Calculated properties

With DFT-HSE06, we obtain for Cs2N3Br (P4/mbm) a cell volume per atom of 28.7 Å³/atom.
With DFT-r2SCAN, we obtain for TiMo2Sb (P42/mmc) a cell volume per atom of 16.6 Å³/atom.